Within r2SCAN+rVV10, trigonal Rh1 Te2 V1 in P-3m1 is found to have a magnetic moment per atom of 0.00 μ_B/atom. orthorhombic Ac5 Ge8 in Ama2 was studied in HSE, where its magnetic moment per atom equals 0.00 μ_B/atom. Within r²SCAN, tetragonal Rh1 Ta1 Zn1 in P4/nmm is found to have a magnetic moment per atom of 0.00 μ_B/atom. Within r2SCAN+rVV10, monoclinic Fe2 S5 Sb1 Sc1 in C2/m is found to have a magnetic moment per atom of 0.00 μ_B/atom. Within r²SCAN, tetragonal Ti4CrFeC4H2 in P4mm is found to have a magnetic moment per atom of 0.00 μ_B/atom. Within r²SCAN, rhombohedral Mo3 S4 in R-3 is found to have a magnetic moment per atom of 0.00 μ_B/atom. Within r²SCAN, monoclinic Ba1 Cu1 O3 Y1 in P21/m is found to have a magnetic moment per atom of 0.00 μ_B/atom. CsInZr6F26 in P3m1 was studied in r2SCAN+rVV10, where its magnetic moment per atom equals 0.00 μ_B/atom. Within r2SCAN+rVV10, triclinic Se4 Zr1 in P-1 is found to have a magnetic moment per atom of 0.00 μ_B/atom. orthorhombic Nd2 Pb1 Pd1 in Pmn21 was studied in r²SCAN (remark: 4f moments left out), where its magnetic moment per atom equals 0.00 μ_B/atom. LiNbO3-type magnesium metasilicate was studied in r²SCAN, where its magnetic moment per atom equals 0.00 μ_B/atom. Within r2SCAN+rVV10, monoclinic Mo5 P3 in P21/m is found to have a magnetic moment per atom of 0.00 μ_B/atom. Co2Ni13 in P-1 was studied in r²SCAN, where its magnetic moment per atom equals 0.87 μ_B/atom. trigonal Fe6 Li1 Mg7 Te14 in P-3 was studied in r²SCAN (remark: the magnetic order is undecided), where its magnetic moment per atom equals 0.01 μ_B/atom. orthorhombic As1 Au1 C1 in Cmcm was studied in r2SCAN+rVV10, where its magnetic moment per atom equals 0.00 μ_B/atom. Sc2MoN4 in P63/mmc was studied in r²SCAN, where its magnetic moment per atom equals 0.00 μ_B/atom. Within r²SCAN, orthorhombic B3 Fe5 Mn1 in Cmcm is found to have a magnetic moment per atom of 1.60 μ_B/atom. Within r²SCAN, Ir4Si3 in Ia-3d is found to have a magnetic moment per atom of 0.00 μ_B/atom. SrCO3 in P63/m was studied in r²SCAN, where its magnetic moment per atom equals 0.00 μ_B/atom. trigonal S1 Sb3 Te2 in P-3m1 was studied in vdW-DF3-opt2, where its magnetic moment per atom equals 0.00 μ_B/atom. Within HSE06+D3, PtWCl6 in C2/m is found to have a magnetic moment per atom of 0.00 μ_B/atom. Within r2SCAN+U, trigonal Cr2 Mo4 O9 in P-3 is found to have a magnetic moment per atom of 0.00 μ_B/atom. Within r²SCAN, trigonal potassium monoferrite in P31c is found to have a magnetic moment per atom of 0.00 μ_B/atom. cubic Ge1 Se1 Te1 in F-43m was studied in r2SCAN+rVV10, where its magnetic moment per atom equals 0.00 μ_B/atom. Within r²SCAN, Ag2Ir2O5 in P1 is found to have a magnetic moment per atom of 0.00 μ_B/atom. Within r2SCAN+U+rVV10, MnFeO2(OH) in Pbcn is found to have a magnetic moment per atom of 0.00 μ_B/atom. rhombohedral Be1 Hf1 Ni1 S4 in R-3m was studied in r2SCAN+rVV10, where its magnetic moment per atom equals 0.00 μ_B/atom. Within r²SCAN, monoclinic Mn1 O8 Tc3 in C2/m (remark: the magnetic order is undecided) is found to have a magnetic moment per atom of 0.05 μ_B/atom. Within r2SCAN+rVV10, monoclinic Bi2 Ge2 Hg1 in Pm is found to have a magnetic moment per atom of 0.00 μ_B/atom. Within r2SCAN+rVV10, orthorhombic arsenic monofluoride in Cmce is found to have a magnetic moment per atom of 0.00 μ_B/atom. Within r²SCAN, Nd2TiVO6 in I4/m (remark: 4f moments left out) is found to have a magnetic moment per atom of 0.00 μ_B/atom. Within r2SCAN+U, triclinic Lu1 O6 V2 in P-1 is found to have a magnetic moment per atom of 0.00 μ_B/atom.